Calculated properties

HSE06 run on wurtzite gallium nitride, Li-Ca pair (Li_i–Ca_Ga), charge +1, spin 1/2, about Cs symmetry, nucleus: Ca with 5 N at 2.17 to 2.88 Å and 1 Li at 2.47 Å, part of the defect, 2.17 Å from the atom with the most spin (remark: the isotropic part lacks core polarization) finished: isotropic ⁴³Ca hyperfine coupling a = -20.1 MHz, axial ⁴³Ca hyperfine coupling b (A∥ = a + 2b) = -8.80 MHz